Computed values

Q: What does HSE06 hybrid DFT give for orthorhombic Sc3SeS2 (Immm)?
A: The elastic-constant Debye temperature T_D is 451.8 K.

Q: What does GGA-PBEsol give for trigonal CsLiCdS2 (P3m1)?
A: The elastic-constant Debye temperature T_D is 244.1 K.